Calculated properties

With r²SCAN, we obtain for MnRuScSi₂ [I4̄m2, No. 119] a permittivity at 633 nm (ε1) of 1.3 and a permittivity at 633 nm (ε2) of 22. Calculations on NiPt2Cu [P4/mmm] with r²SCAN yield a permittivity at 633 nm (ε1) of -13 and a permittivity at 633 nm (ε2) of 22. Calculations on LaMg4Ga2 [Cmmm] with r²SCAN yield a permittivity at 633 nm (ε1) of -7.1 and a permittivity at 633 nm (ε2) of 27. Calculations on BaO₄Pt₂ [I4₁/a, No. 88] with r²SCAN yield a permittivity at 633 nm (ε1) of 1.3 and a permittivity at 633 nm (ε2) of 0.71. With r²SCAN, we obtain for CrTaZr [Imma, No. 74] a permittivity at 633 nm (ε1) of -3.6 and a permittivity at 633 nm (ε2) of 31. With r²SCAN, we obtain for C₂ScW [P6₃/mmc, No. 194] a permittivity at 633 nm (ε1) of 7.7 and a permittivity at 633 nm (ε2) of 11. With r²SCAN, we obtain for Li15Ge4 [I-43d] a permittivity at 633 nm (ε1) of 6.0 and a permittivity at 633 nm (ε2) of 12. With r²SCAN, we obtain for B₂Ni₃Ta₂ [Cmmm, No. 65] a permittivity at 633 nm (ε1) of -1.4 and a permittivity at 633 nm (ε2) of 25.